Calculated properties

H-covered Ru(0001) (θ = 1 ML, fcc sites), Hf atom (in a molecule with no bond to the surface; bonded to 4 I) of intact adsorbed HfI4, coverage 0.99 per nm² by r2SCAN+rVV10 -> distance from Hf to its nearest bonded I neighbour 2.66 Å, d_max(Hf–I) 2.67 Å, vertical distance above the highest heavy atom of the adsorbate-free surface 4.9 Å